Calculated properties

When a neutral B-site vacancy (V_B) in Na3BN2 in P21/c (24-atom cell, chemical potentials of the pure elements) is calculated with TPSS (remark: doubtful: it includes the strain energy of another functional's geometry), the defect formation enthalpy ΔHf is 4.92 eV. We ran PBEsol on a sheet of ZrTiS6 and found that its conduction-band effective mass is 0.55 mₑ. We ran LDA on V substituting for W in WMoS4 in P-6m2 (1 in 4) (remark: doubtful: it includes the strain energy of another functional's geometry) and found that its substitution energy E_sub is -0.15 eV. We ran r²SCAN on a (110)-oriented surface of Nb4V2C3 in C2/m (6.0 Å thick layer) and found that its near-Fermi-level density of states (DOS, window half-width ≈ 0.2 eV) is 0.836 states/eV per atom. When a sheet of Sn2PtSSe5 in Cm (1-layer-thick film) is calculated with PBE+D3(BJ) (remark: doubtful), the E_vac − E_CBM is 4.55 eV. When the (100) surface of HfWO4 in P21 (9.8 Å film) is calculated with HSE03, the theoretical minimum direct band gap is 0.867 eV. We ran PBE on SnPbZrTiO6 in Pmm2 and found that its Sn–neighbour distance averaged over the 4 closest atoms is 2.393 Å. We ran r²SCAN on a Fe-for-Ni substitution (Fe_Ni) in LaNiBN in P4/nmm (on 1 of 8 sublattice sites) and found that its near-Fermi-level density of states (DOS, window half-width ≈ 0.4 eV) is 0.369 states/eV per atom. When the (11-20) surface of WMoN2 in P3m1 (7.2 Å film) is calculated with PBE (remark: doubtful: it includes the strain energy of another functional's geometry), the surface energy σ is 1.26 J/m2. We ran r²SCAN on CoNiGe2 in Pmc21 and found that its a is 3.386 Å, its b-axis length is 5.905 Å, its unit-cell edge length c is 5.229 Å, its calculated density is 8.350 g cm⁻³, its ⟨dNN⟩ is 2.318 Å and its shortest interatomic distance is 2.313 Å. When a (110)-oriented surface of VTaC2 in P4/mmm (10.9 Å thick layer) is calculated with r²SCAN, the near-Fermi-level density of states (DOS, window half-width ≈ 0.2 eV) is 0.530 states/eV per atom. We ran PBE on a (11-20)-oriented surface of 2H delafossite AgCoO2 (7.2 Å thick layer) and found that its ⟨dNN⟩ is 1.931 Å, its slab thickness between the outermost nuclei is 5.750 Å and its shortest interatomic distance is 1.839 Å.